With r²SCAN+rVV10, we obtain for one F atom on free-standing graphene with a divacancy whose 4 rim atoms each carry one H (at the transition state for permeation) (remark: the highest hop lies on one face, not in the crossing; within the noise) a guest harmonic frequency ω (mode 3 in descending order, sheet held stationary) of 66 1/cm.